First-principles data

rev-vdW-DF2 gives subsurface interstitial O under the Pd(111) surface (the most weakly bound atom of an adsorbed layer of 5.0 O atoms/nm² (3 per cell), with the others left on the surface, most stable site 2.15 to 4.3 Å deep) an O height above the topmost atoms of the clean surface of -3.69 Å, a shortest O–Pd distance of 1.95 Å, a nearest-neighbor O–O distance between this atom and the rest of the layer of 5.30 Å and a Bader charge on O of -0.69 e. rev-vdW-DF2 predicts that subsurface interstitial O under the Si/Ti-terminated C54-TiSi2(131) surface (axes a < b < c, the most weakly bound atom of an adsorbed layer of 9.5 O atoms/nm² (7 per cell), with the others left on the surface, most stable site 2.15 to 4.3 Å deep) has an O height above the topmost atoms of the clean surface of -2.74 Å, a shortest O–Si distance of 1.81 Å, a shortest O–Ti distance of 1.99 Å, a nearest-neighbor O–O distance between this atom and the rest of the layer of 4.34 Å and a Bader charge on O of -1.60 e. rev-vdW-DF2 gives O/RuAl(110) (Al–Ru-terminated surface) (1.3 O atoms/nm², most stable site) an O height above the topmost atoms of the clean surface of 1.09 Å, a shortest O–Al distance of 1.80 Å, a shortest O–Ru distance of 2.03 Å and a Bader charge on O of -1.15 e. rev-vdW-DF2 predicts that atomic O on the Mo/Si-terminated tetragonal MoSi2(110) surface (the most weakly bound atom of an adsorbed layer of 5.6 O atoms/nm² (3 per cell), with the others left on the surface, most stable site) has an O height above the topmost atoms of the clean surface of 1.03 Å, a shortest O–Si distance of 1.74 Å, a shortest O–Mo distance of 2.12 Å, a nearest-neighbor O–O distance between this atom and the rest of the layer of 2.65 Å and a Bader charge on O of -1.51 e. rev-vdW-DF2 gives interstitial oxygen just below the ruthenium (10-11) surface (the most weakly bound atom of an adsorbed layer of 15.1 O atoms/nm² (10 per cell), with the others left on the surface, most stable site 2.15 to 4.3 Å deep) an O height above the topmost atoms of the clean surface of -3.18 Å, a shortest O–Ru distance of 1.90 Å, a nearest-neighbor O–O distance between this atom and the rest of the layer of 4.61 Å and a Bader charge on O of -0.92 e. rev-vdW-DF2 gives atomic O on the Ru/Si-terminated CsCl-type RuSi(110) surface (the most weakly bound atom of an adsorbed layer of 9.6 O atoms/nm² (7 per cell), with the others left on the surface, most stable site) (remark: the layer reconstructs the surface, and other reconstructions may be lower; metastable, as a structure with another adatom moved lies lower) an O height above the topmost atoms of the clean surface of 0.75 Å, a shortest O–Si distance of 1.67 Å, a shortest O–Ru distance of 2.01 Å, a nearest-neighbor O–O distance between this atom and the rest of the layer of 2.55 Å and a Bader charge on O of -1.22 e.